DFT results

α-cristobalite SiO2(101) with 4.9 single silanols per nm², band of the bend of OH bonded to Hf and Si (one mode per cell) at the reacting site after the step In-O-H* + HfCl4 → In-O-HfCl3* + HCl (earlier: InMe3 binds at O-H and loses Me as CH4, then H2O replaces the grafted group's Me with OH, releasing CH4 (twice)), 1.6 nm² cell by GGA-PBEsol (remark: not checked against measurements; another conformer than in r2SCAN+rVV10; the product may have lower forms; rough, from few k-points) → absolute IR intensity A per cell (E ∥ surface, both directions summed) 89 km/mol
otherwise H-saturated Si(110) surface, band of the Si-H stretch of SiH bonded to three Si (3 modes per cell) at the reacting site after the step PH3(g) → PH2* + H* (at two bonded surface atoms (bare Si and bare Si)), cell area 1.3 nm² by r2SCAN+rVV10 (remark: not checked against measurements; the product may have lower forms) → IR intensity per cell from the dynamic dipole normal to the surface 24 km/mol
bare (0001)-oriented β-Si3N4 surface, band of the Si-N stretch of N bonded to two C and Si (mixed with the symmetric N-C stretch of CH3 bonded to N; one mode per cell) at the reacting site after the step SiMe3(NMe2) → SiMe3* + NMe2*, cell area 1.5 nm² by GGA-PBEsol (remark: not checked against measurements; the product may have lower forms) → IR intensity per cell from the dynamic dipole normal to the surface 3.1 km/mol